According to r2SCAN+rVV10, Hf2Sn (P6_3/mmc, no. 194) has a ratio of the two largest principal plasma energies (smaller/larger) of 0.61, an α_sol (flat surface) of 42 %, a visible light transmittance of a film 10 nm thick of 24 %, a −ε1/ε2 at 633 nm of 0.00, a R at 633 nm of 54 % and an absolute reflectance anisotropy between polarizations at 633 nm of 7 points.
At the r2SCAN+rVV10 level, Dy3Cd8 (R-3m) shows a ratio of the two largest principal plasma energies (smaller/larger) of 1, an α_sol (flat surface) of 42 %, a visible light transmittance of a film 10 nm thick of 23 %, a −ε1/ε2 at 633 nm of 0.00, a R at 633 nm of 52 % and an absolute reflectance anisotropy between polarizations at 633 nm of 5 points.
At the r2SCAN+rVV10 level, Pd2Se (Pnma) shows a ratio of the two largest principal plasma energies (smaller/larger) of 0.94, an α_sol (flat surface) of 38 %, a visible light transmittance of a film 10 nm thick of 27 %, a −ε1/ε2 at 633 nm of 0.30, a R at 633 nm of 58 % and an absolute reflectance anisotropy between polarizations at 633 nm of 9 points.
At the DFT-r2SCAN level, pentatitanium trisilicide (Ti5Si3) (P6_3/mcm, no. 193) shows a ratio of the two largest principal plasma energies (smaller/larger) of 0.72, an α_sol (flat surface) of 45 %, a visible light transmittance of a film 10 nm thick of 23 %, a −ε1/ε2 at 633 nm of 0.01, a R at 633 nm of 57 % and an absolute reflectance anisotropy between polarizations at 633 nm of 9 points.
According to DFT-r2SCAN, Cu7Ga (Fm-3m, no. 225) has a ratio of the two largest principal plasma energies (smaller/larger) of 1, an α_sol (flat surface) of 21 %, a visible light transmittance of a film 10 nm thick of 40 %, a −ε1/ε2 at 633 nm of 1.73, a R at 633 nm of 77 % and an absolute reflectance anisotropy between polarizations at 633 nm of 0 points.
According to DFT-r2SCAN, MoRu3 (P63/mmc) has a ratio of the two largest principal plasma energies (smaller/larger) of 0.71, an α_sol (flat surface) of 31 %, a visible light transmittance of a film 200 nm thick of 0.00 %, a −ε1/ε2 at 555 nm of 0.00, a R at 555 nm of 63 % and an absolute reflectance anisotropy between polarizations at 555 nm of 4 points.
At the DFT-r2SCAN level, LiY6Ni2 (Immm) shows a ratio of the two largest principal plasma energies (smaller/larger) of 0.92, an α_sol (flat surface) of 43 %, a visible light transmittance of a film 10 nm thick of 28 %, a −ε1/ε2 at 250 nm of 0.442, a R at 250 nm of 40 % and an absolute reflectance anisotropy between polarizations at 250 nm of 4 points.
At the r2SCAN+rVV10 level, In2BiTe (R-3m) shows a ratio of the two largest principal plasma energies (smaller/larger) of 0.98, an α_sol (flat surface) of 36 %, a visible light transmittance of a film 10 nm thick of 14 %, a −ε1/ε2 at 1064 nm of 0.42, a R at 1064 nm of 56 % and an absolute reflectance anisotropy between polarizations at 1064 nm of 16 points.
According to r2SCAN+rVV10, TbCu2In (Fm-3m, no. 225) has a ratio of the two largest principal plasma energies (smaller/larger) of 1, an α_sol (flat surface) of 46 %, a visible light transmittance of a film 10 nm thick of 28 %, a −ε1/ε2 at 633 nm of 0.00, a R at 633 nm of 46 % and an absolute reflectance anisotropy between polarizations at 633 nm of 0 points.
According to DFT-r2SCAN, V3Co (Pm-3n, no. 223) has a ratio of the two largest principal plasma energies (smaller/larger) of 1, an α_sol (flat surface) of 31 %, a visible light transmittance of a film 10 nm thick of 10 %, a −ε1/ε2 at 633 nm of 0.268, a R at 633 nm of 70 % and an absolute reflectance anisotropy between polarizations at 633 nm of 0 points.
At the r2SCAN+rVV10 level, BiIn4Te3 (I4/mmm, no. 139) shows a ratio of the two largest principal plasma energies (smaller/larger) of 1, an α_sol (flat surface) of 40 %, a visible light transmittance of a film 200 nm thick of 0.00 %, a −ε1/ε2 at 555 nm of 0.00, a R at 555 nm of 52 % and an absolute reflectance anisotropy between polarizations at 555 nm of 1 points.
According to DFT-r2SCAN, Sc3Al (P63/mmc) has a ratio of the two largest principal plasma energies (smaller/larger) of 0.94, an α_sol (flat surface) of 46 %, a visible light transmittance of a film 10 nm thick of 33 %, a −ε1/ε2 at 633 nm of 0.22, a R at 633 nm of 56 % and an absolute reflectance anisotropy between polarizations at 633 nm of 0 points.
At the r2SCAN+rVV10 level, YScZn (P4/nmm) shows a ratio of the two largest principal plasma energies (smaller/larger) of 1, an α_sol (flat surface) of 44 %, a visible light transmittance of a film 10 nm thick of 33 %, a −ε1/ε2 at 633 nm of 0.23, a R at 633 nm of 54 % and an absolute reflectance anisotropy between polarizations at 633 nm of 4 points.
At the r2SCAN+rVV10 level, Ac3SnSe2 (C2/c, no. 15) shows a ratio of the two largest principal plasma energies (smaller/larger) of 1, an α_sol (flat surface) of 65 %, a visible light transmittance of a film 10 nm thick of 52 %, a −ε1/ε2 at 633 nm of 0.00, a R at 633 nm of 29 % and an absolute reflectance anisotropy between polarizations at 633 nm of 0 points.
According to r2SCAN+rVV10, Ca3Mg2Ni13 (R-3m, no. 166) has a ratio of the two largest principal plasma energies (smaller/larger) of 1, an α_sol (flat surface) of 36 %, a visible light transmittance of a film 10 nm thick of 26 %, a −ε1/ε2 at 633 nm of 0.44, a R at 633 nm of 62 % and an absolute reflectance anisotropy between polarizations at 633 nm of 4 points.
At the DFT-r2SCAN level, Sc6Te2Se (C2/m, no. 12) shows a ratio of the two largest principal plasma energies (smaller/larger) of 0.80, an α_sol (flat surface) of 50 %, a visible light transmittance of a film 200 nm thick of 0.00 %, a −ε1/ε2 at 555 nm of 0.00, a R at 555 nm of 46 % and an absolute reflectance anisotropy between polarizations at 555 nm of 2 points.
According to DFT-r2SCAN, MnFe4Ga (P-3m1) has a ratio of the two largest principal plasma energies (smaller/larger) of 0.97, an α_sol (flat surface) of 40 %, a visible light transmittance of a film 10 nm thick of 26.8 %, a −ε1/ε2 at 555 nm of 0.18, a R at 555 nm of 53 % and an absolute reflectance anisotropy between polarizations at 555 nm of 5 points.
At the DFT-r2SCAN level, HfTi2C3 (Immm, no. 71) shows a ratio of the two largest principal plasma energies (smaller/larger) of 0.99, an α_sol (flat surface) of 50 %, a visible light transmittance of a film 200 nm thick of 0.00 %, a −ε1/ε2 at 555 nm of 0.00, a R at 555 nm of 45 % and an absolute reflectance anisotropy between polarizations at 555 nm of 0 points.
According to DFT-r2SCAN, α-molybdenum digermanide (remark: only rough, in a semimetal) has a ratio of the two largest principal plasma energies (smaller/larger) of 0.99.
According to DFT-r2SCAN, Mg5Pd2In4 (P2_1/c, no. 14) has a ratio of the two largest principal plasma energies (smaller/larger) of 0.82, an α_sol (flat surface) of 25 %, a visible light transmittance of a film 10 nm thick of 18 %, a −ε1/ε2 at 633 nm of 0.81, a R at 633 nm of 75 % and an absolute reflectance anisotropy between polarizations at 633 nm of 4 points.
According to DFT-r2SCAN, TiTa2Mo (Immm) has a ratio of the two largest principal plasma energies (smaller/larger) of 0.80, an α_sol (flat surface) of 37 %, a visible light transmittance of a film 200 nm thick of 0.00 %, a −ε1/ε2 at 555 nm of 0.00, a R at 555 nm of 50 % and an absolute reflectance anisotropy between polarizations at 555 nm of 10 points.
At the DFT-r2SCAN level, Fe5Co6Al (Immm, no. 71) shows a ratio of the two largest principal plasma energies (smaller/larger) of 0.97, an α_sol (flat surface) of 39 %, a visible light transmittance of a film 200 nm thick of 0.00 %, a −ε1/ε2 at 555 nm of 0.00, a R at 555 nm of 53 % and an absolute reflectance anisotropy between polarizations at 555 nm of 1 points.
According to DFT-r2SCAN, YHfN (P-6m2, no. 187) has a ratio of the two largest principal plasma energies (smaller/larger) of 1, an α_sol (flat surface) of 52 %, a visible light transmittance of a film 10 nm thick of 36 %, a −ε1/ε2 at 633 nm of 0.00, a R at 633 nm of 47 % and an absolute reflectance anisotropy between polarizations at 633 nm of 17 points.
At the DFT-r2SCAN level, Sm2Co3Ga9 (Cmcm, no. 63) shows a ratio of the two largest principal plasma energies (smaller/larger) of 0.96, an α_sol (flat surface) of 46 %, a visible light transmittance of a film 10 nm thick of 17 %, a −ε1/ε2 at 633 nm of 0.00, a R at 633 nm of 55 % and an absolute reflectance anisotropy between polarizations at 633 nm of 5 points.